DFT results

- one Ar atom on free-standing graphene with a six-atom hole (one ring), in its physisorption well: r²SCAN+rVV10 size of the largest atomic moment that opposes the main one (in its PAW sphere) 0.58 μB, size of the largest atomic moment (in its PAW sphere) 0.58 μB
- one He atom on free-standing pristine monolayer 1H-WSe2, at the transition state for passing through: HSE06-D3(BJ) on r²SCAN+rVV10 geometries (remark: the top may be in a higher spin state) size of the largest atomic moment that opposes the main one (in its PAW sphere) 0.51 μB, size of the largest atomic moment (in its PAW sphere) 0.51 μB, calculated gap between the filled and empty levels at Γ (in a periodic sheet of 81 atoms) 1.40 eV
- one He atom on free-standing graphene with a six-atom hole (one ring), in its physisorption well: HSE06-D3(BJ) on r²SCAN+rVV10 geometries size of the largest atomic moment that opposes the main one (in its PAW sphere) 0.58 μB, size of the largest atomic moment (in its PAW sphere) 0.58 μB
- one H2 molecule on free-standing graphene with a six-atom hole (one ring), dissociated and chemisorbed: HSE06-D3(BJ) on r²SCAN+rVV10 geometries (remark: one such state, which may not be the lowest) size of the largest atomic moment that opposes the main one (in its PAW sphere) 0.57 μB, size of the largest atomic moment (in its PAW sphere) 0.57 μB